DFT results

slab model of the orthorhombic Pca21 Hf₀.₅Zr₀.₅O₂ (111) surface (free-standing, 2 cation layers), P along c, Hf and Zr ordered on alternate planes, 1×2 in-plane supercell, transfer of 1 O²⁻ per 91 Å² from the negative side to the positive side; r2SCAN+rVV10 (remark: not checked against measurements; it may have no barrier to the lower form; only metastable); surface stress along the cell's 7.14 Å edge (positive if tensile) 4.14 N/m; surface stress perpendicular to the cell's 7.14 Å edge (positive if tensile) 1.91 N/m; magnitude of the shear surface stress along the cell's 7.14 Å edge 0.95 N/m